PdS6Br2 (P-1) / rev-vdW-DF2 / hole effective mass mh* harmonically averaged over directions: 1.232 mₑ
AgS2TaO7 (Cmcm), -0.8% biaxial strain in the (100) plane / rev-vdW-DF2 / hole effective mass mh* harmonically averaged over directions: 3.413 mₑ / strain energy per atom: 0.858 meV/atom / average in-plane stress (σxx + σyy)/2 (tensile > 0): -1.000 GPa